Simulation summary

Crystal; Symmetry; Case; Functional; Calculated E_gap [eV]
NaLiO8Cl2; Amm2; -2.4% biaxial strain in the (100) plane; DFT-PBE; 5.4